Simulation summary

Within GGA-PBEsol, the (100) surface of Mg2HgZn2Se5 (I-4m2) (8.3 Å film) is found to have an electron affinity (EA) of 4.17 eV. Within GGA-PBEsol, Ca2MgPAs (Cmc2_1) is found to have a lowest optical phonon frequency at Γ (imaginary shown as negative) of 95.36 cm⁻¹. Na2GaAlO4 (I-4) was studied in HSE06 hybrid DFT, where its calculated Eg equals 5.24 eV. Ta3Nb4Mn (P4/mmm) was studied in HSE06 hybrid DFT (remark: doubtful: the cells may be in different spin or electronic states, so their differences needn't come from the stated change), where its density of states within about 0.2 eV of the Fermi energy equals 0.911 states/eV per atom.